Computed values

HSE06 predicts that Cd4MgTe5 in Imm2 has a theoretical Eg^dir of 1.825 eV.